First-principles data

r²SCAN gives GeSi2 (R-3m) a modulus of rigidity of 65 GPa and an elastic modulus (E) of 157 GPa.

GGA-PBEsol predicts that Sc2Al5Si (P4/mmm) has a modulus of rigidity of 56 GPa and an elastic modulus (E) of 140 GPa.

r²SCAN predicts that Li4La3Pt4 (Immm) has a modulus of rigidity of 23 GPa and an elastic modulus (E) of 63 GPa.

r²SCAN predicts that TaMo (Imma) has a modulus of rigidity of 98 GPa and an elastic modulus (E) of 258 GPa.

r²SCAN gives monoclinic MoO2 (P21/c) a modulus of rigidity of 133 GPa and an elastic modulus (E) of 345 GPa.

r2SCAN+rVV10 gives Li6Sn4S5 (C2/m) a modulus of rigidity of 20 GPa and an elastic modulus (E) of 51 GPa.

r2SCAN+rVV10 predicts that Sc4HO2 (P-42m) has a modulus of rigidity of 38 GPa and an elastic modulus (E) of 101 GPa.

r2SCAN+rVV10 predicts that Ge2SiI6 (R-3) has a modulus of rigidity of 11 GPa and an elastic modulus (E) of 28 GPa.

r2SCAN+rVV10 predicts that LaTe2S (Cmcm) has a modulus of rigidity of 27 GPa and an elastic modulus (E) of 68 GPa.

r²SCAN gives HfZr2Pd (Cmcm) a modulus of rigidity of 36 GPa and an elastic modulus (E) of 97 GPa.

r²SCAN predicts that Mg4HgSiB4 (P-6m2) has a modulus of rigidity of 61 GPa and an elastic modulus (E) of 153 GPa.

r²SCAN predicts that LiCu3Ge2O6 (R-3c) has a modulus of rigidity of 69 GPa and an elastic modulus (E) of 180 GPa.

r²SCAN predicts that Co4Cr2O9 (P-3c1) has a modulus of rigidity of 147 GPa and an elastic modulus (E) of 372 GPa.

r2SCAN+rVV10 predicts that perovskite SrHfS3 has a modulus of rigidity of 44 GPa and an elastic modulus (E) of 111 GPa.

r²SCAN predicts that CsPd2P2 (I4/mmm) has a modulus of rigidity of 21 GPa and an elastic modulus (E) of 53 GPa.

r²SCAN gives Ti2VTc (Fm-3m) a modulus of rigidity of 67 GPa and an elastic modulus (E) of 176 GPa.

r²SCAN predicts that SrPd3O4 (Pm-3n) has a modulus of rigidity of 71 GPa and an elastic modulus (E) of 186 GPa.

r²SCAN predicts that Hf2InC (R-3m) has a modulus of rigidity of 94 GPa and an elastic modulus (E) of 229 GPa.

r2SCAN+rVV10 gives Ag2TiS3 (P31m) a modulus of rigidity of 19 GPa and an elastic modulus (E) of 53 GPa.

r²SCAN gives NaLi2ErO3 (P2_1/c) a modulus of rigidity of 74 GPa and an elastic modulus (E) of 180 GPa.

r²SCAN gives Y2AlTeSeBr3Cl2 (C2) a modulus of rigidity of 5 GPa and an elastic modulus (E) of 12 GPa.

r2SCAN+U predicts that CoSnTa2O8 (Cmmm) has a modulus of rigidity of 92 GPa and an elastic modulus (E) of 240 GPa.

r²SCAN predicts that LuInS2 (R-3m) has a modulus of rigidity of 28 GPa and an elastic modulus (E) of 70 GPa.

r²SCAN gives Rb3C6F2 (R-3m) a modulus of rigidity of 37 GPa and an elastic modulus (E) of 94 GPa.